Simulation summary

[rev-vdW-DF2//r²SCAN+rVV10] α-cristobalite SiO2(101) with a single-silanol density of 4.9 nm⁻², reaction O-Si(NCO)3* + NH3 → O-Si(NCO)2(NH2)* + HNCO (co-reactant's ligand exchange; following O-H* + Si(NCO)4 → O-Si(NCO)3* + HNCO; the grafted Si is bonded to one O of the surface), 1.63 nm² surface cell (remark: r2SCAN+rVV10 missed its lab check on barriers; other bonds change too; the reference surface relaxed to a lower form): energy barrier relative to the adsorbed reactants = 1.02 eV, TS energy relative to isolated reactants = 0.29 eV, back-reaction barrier from the surface-bound products = 0.60 eV, overall barrier for reaction and desorption, taken as the largest uphill energy difference from any earlier to any later state = 1.04 eV
[HSE06-D3(BJ)//r²SCAN+rVV10] Ge(110), with one H on each top Ge atom, etch step (*Ge)(*GeH)2GeH + NF2(g) → (*Ge)(*GeH)2Ge• + NHF2(g) (NF2• taking H), 1.36 nm² cell (remark: this method missed its lab check on barriers; semilocal DFT tends to lower or remove radicals' barriers): activation barrier relative to the adsorbed reactants = 0.33 eV, TS energy relative to isolated reactants = 0.23 eV, energy barrier for the back reaction from the adsorbed product complex = 0.61 eV, overall reaction barrier, taken as the greatest climb from any state to a later one on the energy profile including desorption = 0.33 eV
[HSE06-D3(BJ)//r²SCAN+rVV10 with a CCSD(T) cluster correction] amorphous Si3N4 surface terminated with 4.3 NH2 and 4.3 NH per nm², etch step (*N)3Si(NH2) + HF(g) → (*N)3SiF + NH3(g) (HF replacing NH2, with a neighbouring group of the surface as the proton's relay), reaction site: Si, initial bonds to N: 1.72, 1.75, 1.77 and 1.77 Å, bond broken: 1.72 Å, cell area: 1.16 nm² (remark: r2SCAN+rVV10 missed its lab check on barriers; its edge-sharing tetrahedra may be unusually reactive; one patch of a glass that a learned potential made; one site of one small amorphous model; the surface is metastable, as it has a lower form): activation barrier relative to the adsorbed reactants = 1.36 eV, TS energy relative to isolated reactants = 0.54 eV, energy barrier for the back reaction from the adsorbed product complex = 1.75 eV, overall reaction barrier, taken as the greatest climb from any state to a later one on the energy profile including desorption = 1.36 eV